amorphous multicomponent oxide with In, Ga and Zn cations in a mole ratio of 1:4:1, O atom (neighbours Ga at 1.91 Å (which has 3 O), In at 2.10 Å (5 O), In at 2.14 Å (6 O); 2.6 Å from the defect) at an O vacancy with one H 2.2 Å away (charge 0; as H on metal; the missing O was bonded to 3 Ga; the metals nearest to the vacant site are Ga at 1.6 Å, Ga at 1.7 Å, Ga at 2.4 Å, Ga at 3.7 Å and Ga at 3.7 Å)
functional: r2SCAN
remark: not checked against measurements; a learned potential made the glass; this form is never the stable one in HSE06
¹⁷O Fermi contact term: 2.3 MHz
oxygen-17 principal hyperfine parameter A of smallest magnitude: 6.2 MHz
oxygen-17 principal hyperfine parameter A of intermediate magnitude: -7.2 MHz
largest-magnitude principal value of the ¹⁷O hyperfine tensor: 8.0 MHz

low-density amorphous InGaZnO₄ (5.53 g/cm³), O atom (neighbours Ga at 1.81 Å (which has 4 O), Zn at 2.11 Å (4 O), In at 2.24 Å (4 O), In at 2.49 Å (5 O); 2.14 Å from the defect) at an O vacancy (charge +2; the missing O was bonded to 2 In and 1 Ga; nearest metals In at 2.2 Å, Ga at 2.3 Å, In at 2.4 Å, In at 3.3 Å and Ga at 3.6 Å), 1 eV broadening, energy scale calibrated to ZnO's measured peak
functional: r2SCAN with a full core hole
remark: such values missed their lab check; a learned potential made the glass
O K-edge absorption onset at a cross section of 0.25 Mb: 531.90 eV
center of mass of the O K-edge XAS spectrum between 528 and 548 eV: 538.21 eV
O K-edge XAS peak position (1st of 5 peaks): 533.3 eV
E_peak (O K-edge XAS, 2nd of 5 peaks): 534.8 eV
hν at O K-edge XAS peak 3 of 5: 538.1 eV
position of the 4th of 5 absorption peaks at the O K edge: 543.1 eV